Calculated properties

crystal & space group & case & method & remark & result \\
\hline
TiNbMo4 & Cmmm & - & r2SCAN & - & cell volume per atom 16.0 Å³ per atom \\
HgCd$_5$S$_3$Te$_2$Se & Cm & - & PET-OMAD-S (machine-learned potential) & - & aggregate shear-wave velocity V$_S$ 1.607 km s⁻¹; Debye temperature Θ$_D$ from the average sound velocity 176.8 K \\
LaRbS2 & R-3m, no. 166 & (11-20) surface, d_slab = 4.3 Å & SCAN+rVV10 & - & ionization energy 4.99 eV \\
Ta2Co & I4/mcm & Ni substituting for Ta, 1 in 16 & r2SCAN & - & a 6.047 Å; c-axis lattice parameter 4.940 Å; mean dopant–neighbour distance over the 15 closest atoms 2.931 Å; change in average atomic volume -1.602 % \\
AlCr$_6$P & Pm$\bar{3}$ & neutral $\mathrm{Cr_{Al}}$, 32-atom cell & HSE06 & - & density of states within about 0.4 eV of the Fermi energy 0.558 states/eV per atom \\
CuGe2P3 & Cc & (010) surface, 17.0 Å film & PBEsol & doubtful & vacuum work function 4.81 eV \\
Y2Zn2Al & P4/mbm & - & PET-MAD-S 1.6 (machine-learned potential) & - & cell volume per atom 21.6 Å³ per atom \\
L12-ordered CuAu$_3$ & - & $\mathrm{Hg_{Au}}$, 8.33% Hg & r2SCAN & - & a 4.027 Å; mean dopant–neighbour distance over the 12 closest atoms 2.870 Å; change in average atomic volume 1.183 % \\